Simulation summary

Task: estimate the rev-vdW-DF2 result for Ac₄SiGeI₄ [P2/m] (remark: doubtful).
Answer: hole effective mass (harmonic mean over directions) 0.408 m0

Q: What does vdW-DF give for Sr₄Ca₂SnGeTe₈ [C2/m] (remark: doubtful)?
A: The hole effective mass (harmonic mean over directions) is 1.417 m0.

Q: What does DFT (PBEsol) give for Mg2Cd4TeSe5 [P1]?
A: The hole effective mass (harmonic mean over directions) is 0.286 m0 and the mixing enthalpy with respect to Cc MgCd₂Te₃ and Cc MgCd₂Se₃ is 11.06 meV atom⁻¹.

Task: estimate the r2SCAN+rVV10 result for a 2D form of GeO (germanium(II) oxide) [Imm2] (1-layer slab).
Answer: hole effective mass (harmonic mean over directions) 2.989 m0

Task: estimate the r2SCAN+D3(BJ) result for Sr₂SeBr₂ [R3̄m].
Answer: hole effective mass (harmonic mean over directions) 0.982 m0

Q: What does DFT-LDA give for a 2D form of Bi₂Sb₂STe₅ [Cm] (1-layer slab)?
A: The hole effective mass (harmonic mean over directions) is 0.416 m0.

Task: estimate the DFT (PBEsol) result for CaMg₂P₂O₈ [P3̄] (remark: doubtful).
Answer: hole effective mass (harmonic mean over directions) 3.922 m0

Task: estimate the DFT (PBEsol) result for HfZr₂TiS₂O₆ [C2] (remark: doubtful).
Answer: hole effective mass (harmonic mean over directions) 0.891 m0

Q: What does TPSS give for Cs₂HfBr₂Cl₃I [Fmm2]?
A: The hole effective mass (harmonic mean over directions) is 0.862 m0.

Q: What does TASK give for BeZnCuGaSe₄ [I4̄]?
A: The hole effective mass (harmonic mean over directions) is 0.483 m0.

Task: estimate the DFT-LDA result for GeC (germanium carbide) [P4₂/mnm].
Answer: hole effective mass (harmonic mean over directions) 0.592 m0

Q: What does DFT-LDA give for Al₂SiTe [I4̄2d]?
A: The hole effective mass (harmonic mean over directions) is 0.236 m0.

Task: estimate the DFT (r2SCAN) result for Rb₂SnBrCl₅ [I4mm] (remark: doubtful).
Answer: hole effective mass (harmonic mean over directions) 1.352 m0

Task: estimate the DFT (PBEsol) result for CaMgAgInSe4 [I-4].
Answer: hole effective mass (harmonic mean over directions) 0.578 m0, isotropic shear modulus μ (Hill approximation) 8.61 GPa, VRH-averaged elastic modulus E 24.29 GPa, maximum zone-centre phonon frequency ω_max of the modelled cell 275.7 cm-1, mixing enthalpy with respect to I4̄2m Mg₂AgInSe₄ and I4̄2m Ca₂AgInSe₄ -1.397 meV atom⁻¹ and ν_VRH 0.411

Q: What does DFT (r2SCAN) give for KNa₃O₂ [Imma] (remark: doubtful)?
A: The hole effective mass (harmonic mean over directions) is 4.995 m0.

Task: estimate the GLLB-SC result for BeZn3S4 [P-43m].
Answer: hole effective mass (harmonic mean over directions) 0.504 m0

Task: estimate the rVV10 result for a 2D form of AuI (gold monoiodide) [C2/m] (2 monolayers) (remark: doubtful).
Answer: hole effective mass (harmonic mean over directions) 0.276 m0

Q: What does r2SCAN-L give for SnC₇ [P4̄3m]?
A: The hole effective mass (harmonic mean over directions) is 0.371 m0 and the ΔE_mix vs. Fd3̄m Sn and Fd3̄m C is 1298 meV atom⁻¹.

Task: estimate the TASK result for Ga₂Ge₂TeS [P2/m].
Answer: hole effective mass (harmonic mean over directions) 0.249 m0

Q: What does hybrid DFT (HSE06) give for Cu₂ZnBr₄ [P4̄2m]?
A: The hole effective mass (harmonic mean over directions) is 1.061 m0.

Task: estimate the DFT (r2SCAN) result for Rb2TiBr4Cl2 [I4/mmm] (remark: doubtful).
Answer: hole effective mass (harmonic mean over directions) 1.113 m0

Q: What does hybrid DFT (HSE06) give for CuAg₃Cd₂I₈ [C2] (remark: doubtful: two programs disagree under PBEsol)?
A: The hole effective mass (harmonic mean over directions) is 0.676 m0.

Q: What does DFT (r2SCAN) give for Al₃GaAs₃Sb [Cm]?
A: The hole effective mass (harmonic mean over directions) is 0.244 m0 and the mixing enthalpy with respect to Pm Ga₄As₃Sb and Pm Al₄As₃Sb is 1.500 meV atom⁻¹.

Q: What does TASK give for GaAl4Sb5 [I-4m2]?
A: The hole effective mass (harmonic mean over directions) is 0.200 m0.

Q: What does DFT-LDA give for a 2D form of CdBr₂ (cadmium(II) bromide) [P6₃mc] (2 monolayers) (remark: doubtful)?
A: The hole effective mass (harmonic mean over directions) is 0.792 m0.

Q: What does hybrid DFT (HSE06) give for MoTe₂ (molybdenum ditelluride) [P6̄m2] (remark: doubtful)?
A: The hole effective mass (harmonic mean over directions) is 1.639 m0.

Q: What does optPBE-vdW give for Cd₅HgS₃Te₂Se [Cm] (remark: doubtful: the gap is so narrow that the bands may be inverted)?
A: The hole effective mass (harmonic mean over directions) is 0.135 m0.

Q: What does OFR2 give for MoSeTe [Pnnm]?
A: The hole effective mass (harmonic mean over directions) is 1.321 m0.

Q: What does DFT (PBEsol) give for CsKAs₂F₈ [C2] (remark: doubtful)?
A: The hole effective mass (harmonic mean over directions) is 7.428 m0.

Task: estimate the DFT (r2SCAN) result for Li₃Nb₂VCo₃Al₃ [Cc] (remark: doubtful: the gap is so narrow that the bands may be inverted).
Answer: hole effective mass (harmonic mean over directions) 0.819 m0

Q: What does DFT (r2SCAN) give for Ag₂ZnSiS₂Se₂ [P1]?
A: The hole effective mass (harmonic mean over directions) is 1.029 m0.

Task: estimate the r2SCAN+D3(BJ) result for TaSe₂H [R3m].
Answer: hole effective mass (harmonic mean over directions) 0.957 m0